First-principles data

Co3Cu3Sn2 (Amm2, #38) / SevenNet-l3i5 (machine-learned potential) / bulk modulus B 133 GPa
Ge5SiSn6 (Cm, #8) / PET-OMat-S (machine-learned potential) / bulk modulus B 45 GPa
VTa2C3 (P-3m1) / MACE-MPA-0 (machine-learned potential) / bulk modulus B 333 GPa
Fe3CoB4 (Pm) / PET-OMat-S (machine-learned potential) / bulk modulus B 263 GPa
As (Pm-3m) / DFT-r2SCAN / bulk modulus B 90 GPa; vs lab value: As (R-3m): bulk modulus 63.1 GPa (298 K)
InLi2Pt (F-43m, #216) / PET-OMAD-S (machine-learned potential) / bulk modulus B 78 GPa
Al5B3N8 (Pm, #6) / SevenNet-0 (machine-learned potential) / bulk modulus B 239 GPa
Al3Ni (Pm-3m) / EAM (force field) / bulk modulus B 98 GPa
O4RuV (Cmmm, #65) / SevenNet-0 (machine-learned potential) (remark: doubtful: it relaxed to a cell whose proportions differ from the given one's by over 8%) / bulk modulus B 228 GPa
Ga2BAsSb2 (P3m1) / PET-MAD-S 1.6 (machine-learned potential) / bulk modulus B 66 GPa
fcc Ni / DFT-PBE (remark: doubtful) / bulk modulus B 202 GPa; vs lab value: bulk modulus 186 GPa (isothermal)
GaS (R-3m) / r2SCAN+D3(BJ)-ATM / bulk modulus B 34 GPa; vs lab value: GaS (P63/mmc): bulk modulus 37 GPa